Calculated properties

At the PBEsol on rescaled r2SCAN geometries level, the bound C–vacancy pair, with the vacancy on the Al site, in trinickel aluminide (space group Pm-3m) (remark: not checked against measurements; run without spin, though r2SCAN would give the crystal moments) shows a log10 of the vacancies per host atom needed to trap half of the C (100 °C) of -3.9, a log10 of the vacancies per host atom needed to trap half of the C (400 °C) of -2.8 and a log10 of the vacancies per host atom needed to trap half of the C (800 °C) of -2.3. At the PBEsol on rescaled r2SCAN geometries level, C trapped at a vacancy of Si in TiSi2 (space group Fddd) (remark: not checked against measurements) shows a log10 of the vacancies per host atom needed to trap half of the C (100 °C) of -19.9, a log10 of the vacancies per host atom needed to trap half of the C (400 °C) of -11.2 and a log10 of the vacancies per host atom needed to trap half of the C (800 °C) of -7.2. At the RPBE on rescaled r2SCAN geometries level, the bound C–vacancy pair, with the vacancy on the Al site, in titanium aluminide (space group P4/mmm) (remark: not checked against measurements; run without spin, though r2SCAN would give the crystal moments) shows a log10 of the vacancies per host atom needed to trap half of the C (100 °C) of -3.4, a log10 of the vacancies per host atom needed to trap half of the C (400 °C) of -2.2 and a log10 of the vacancies per host atom needed to trap half of the C (800 °C) of -1.6. According to r²SCAN, the bound C–vacancy pair, with the vacancy on the Al site, in cobalt aluminide (space group Pm-3m) (remark: not checked against measurements; run without spin, though r2SCAN would give the crystal moments) has a log10 of the vacancies per host atom needed to trap half of the C (100 °C) of -32.2, a log10 of the vacancies per host atom needed to trap half of the C (400 °C) of -18.2 and a log10 of the vacancies per host atom needed to trap half of the C (800 °C) of -11.7. According to r2SCAN+rVV10 on rescaled r2SCAN geometries, the bound C–vacancy pair, with the vacancy on the Os site, in AlOs (space group Pm-3m) (remark: not checked against measurements) has a log10 of the vacancies per host atom needed to trap half of the C (100 °C) of -4.2, a log10 of the vacancies per host atom needed to trap half of the C (400 °C) of -2.7 and a log10 of the vacancies per host atom needed to trap half of the C (800 °C) of -2.0. According to r²SCAN, the bound C–vacancy pair, with the vacancy on the Si site, in titanium monosilicide (space group Pnma) (remark: not checked against measurements) has a log10 of the vacancies per host atom needed to trap half of the C (100 °C) of -34.5, a log10 of the vacancies per host atom needed to trap half of the C (400 °C) of -19.5 and a log10 of the vacancies per host atom needed to trap half of the C (800 °C) of -12.6. At the r²SCAN level, the bound C–vacancy pair, with the vacancy on the Ta site, in tantalum mononitride (space group P-6m2) (remark: not checked against measurements) shows a log10 of the vacancies per host atom needed to trap half of the C (100 °C) of -39.8, a log10 of the vacancies per host atom needed to trap half of the C (400 °C) of -22.0 and a log10 of the vacancies per host atom needed to trap half of the C (800 °C) of -13.8. At the RPBE on rescaled r2SCAN geometries level, the bound C–vacancy pair, with the vacancy on the Al site, in ruthenium aluminide (space group Pm-3m) (remark: not checked against measurements; the lone vacancy reconstructs, with one Ru atom moved from its own site to a site of Al) shows a log10 of the vacancies per host atom needed to trap half of the C (100 °C) of -14.7, a log10 of the vacancies per host atom needed to trap half of the C (400 °C) of -8.1 and a log10 of the vacancies per host atom needed to trap half of the C (800 °C) of -5.1.